formula  space group  case  method  remark  substitutional energy [eV]
InGa2N3 (indium gallium nitride)  P3m1  substitutional Si impurity at the Ga site (site 1 of 4), site fraction 1/12  DFT (PBE)  doubtful: it includes the strain energy of another functional's geometry  -0.30
ZrNbMo2S8 (zirconium niobium molybdenum sulfide)  P3m1  substitutional Sb impurity at the Mo site (site 2 of 2), site fraction 1/6  MACE-MPA-0 (machine-learned potential)  doubtful: it includes the strain energy of another functional's geometry  4.53
Ta3S2  Aem2  Nb substituting for Ta (site 4 of 4), 1 in 24  DFT (PBE)  -  -0.08
Sc3GaN4 (scandium gallium nitride)  Pm  substitutional O impurity at the N site (next to 5 Sc), site fraction 1/16  DFT (PBE)  -  -2.34
Ti3WAl8  Amm2  Mn substituting for Ti (site 2 of 3), 1 in 9  r2SCAN meta-GGA  -  1.03
AlB2P2As  Imm2  substitutional Si impurity at the Al site, site fraction 1/5  LAK  doubtful: it includes the strain energy of another functional's geometry  1.61
Ag2BiO3 (silver bismuth oxide)  Pc  substitutional Hg impurity at the Ag site (site 1 of 4), site fraction 1/8  r²SCAN+D3(BJ)  -  0.06
Heusler SnAg2Li  Fm-3m  substitutional Hf impurity at the Sn site, site fraction 1/8  PBE+rVV10L  doubtful: it includes the strain energy of another functional's geometry  1.71
ZrTiS4 (zirconium titanium sulfide)  P-3m1  substitutional Br impurity at the S site (next to 3 Zr), site fraction 1/16  PBE+D3(BJ)  -  -0.09
SnGe (tin germanide)  R-3m  substitutional Sb impurity at the Sn site, site fraction 1/14  DFT (PBEsol)  -  0.15
Si4Ge3C  P-43m  substitutional Al impurity at the Si site, site fraction 1/16  DFT (PBE)  -  -0.04
SnSi2C3  Cm  Ga substituting for Si (site 1 of 4), 1 in 8  DFT (PBE)  -  1.85